{"compound": "VOHF", "space_group": "Pmn2₁", "method": "r²SCAN", "density [g/cm³]": 3.84, "cohesive energy [eV/atom]": 4.80}
{"compound": "cadmium pyrosulfate", "space_group": "P2₁2₁2₁", "method": "r²SCAN", "density [g/cm³]": 3.28, "energy above competing phases [meV/atom]": 16, "cohesive energy [eV/atom]": 4.09}
{"compound": "SnCaBa", "space_group": "Pnma", "method": "r²SCAN", "density [g/cm³]": 4.30, "energy above competing phases [meV/atom]": -58, "cohesive energy [eV/atom]": 3.29}
{"compound": "potassium tetrachloridoferrate(III)", "space_group": "C2", "method": "r²SCAN+U+rVV10", "density [g/cm³]": 2.38, "energy above competing phases [meV/atom]": 30}
{"compound": "CrRb₂Cl₅", "space_group": "I4mm", "method": "r²SCAN+rVV10", "density [g/cm³]": 2.82, "energy above competing phases [meV/atom]": 74, "cohesive energy [eV/atom]": 3.43}
{"compound": "V₃MgO₆", "space_group": "R3", "method": "r²SCAN", "density [g/cm³]": 4.60, "energy above competing phases [meV/atom]": 19, "cohesive energy [eV/atom]": 6.00, "states at Fermi level [per eV per atom]": 0.61}
{"compound": "TlLaOSe", "space_group": "P-3m1", "method": "r²SCAN", "density [g/cm³]": 7.07, "energy above competing phases [meV/atom]": 26, "cohesive energy [eV/atom]": 5.11}
{"compound": "RuMnP", "space_group": "P6̄2m", "method": "r²SCAN", "density [g/cm³]": 7.75, "cohesive energy [eV/atom]": 4.97, "states at Fermi level [per eV per atom]": 0.27}
{"compound": "Au₂KGeTe₄", "space_group": "I4̄2m", "method": "r²SCAN", "density [g/cm³]": 6.75, "energy above competing phases [meV/atom]": 87, "cohesive energy [eV/atom]": 2.85, "states at Fermi level [per eV per atom]": 0.39}
{"compound": "MoCa₂O₄", "space_group": "C2/m", "method": "r²SCAN", "density [g/cm³]": 3.90, "energy above competing phases [meV/atom]": 98, "cohesive energy [eV/atom]": 5.74}
{"compound": "BaSiB2O6", "space_group": "P1", "method": "r²SCAN", "density [g/cm³]": 4.29, "energy above competing phases [meV/atom]": 60, "cohesive energy [eV/atom]": 6.53}
{"compound": "AuCs₂O₂I", "space_group": "P2₁/m", "method": "r²SCAN", "density [g/cm³]": 4.96, "energy above competing phases [meV/atom]": 19, "cohesive energy [eV/atom]": 3.13}